Computed values

HSE06+D3 gives Li3As [#194] a magnetic moment of 0.00 μB/atom.

DFT-r2SCAN predicts that Mg2ZrIn3 [#65] has a magnetic moment of 0.00 μB/atom.

r2SCAN+rVV10 gives BaSe3 [#113] a magnetic moment of 0.00 μB/atom.

DFT-r2SCAN gives Ti3Pd4Zn4 [#71] a magnetic moment of 0.00 μB/atom.